When ZnBe2Se3 [Imm2] is calculated with r²SCAN, the magnetic moment is 0.0 μB per atom. When Nb5C4O2 [P-3m1, #164] is calculated with r²SCAN, the magnetic moment is 0.0 μB per atom.